Simulation summary

Task: estimate the r²SCAN result for F on O's site next to a vacancy of Ti in tetragonal SrTiO3 [I4/mcm] (charge -3, on the O site with 2 Ti at 1.96 Å and 4 Sr at 2.67 to 2.85 Å) (remark: such values missed their lab check, which had only other elements).
Answer: Ti 2p binding energy shift relative to defect-free bulk in the initial-state approximation (single atom 4.1 Å from the defect centre) -0.66 eV and Ti 2p binding energy shift relative to defect-free bulk in the initial-state approximation (single atom 4.9 Å from the defect centre) -0.61 eV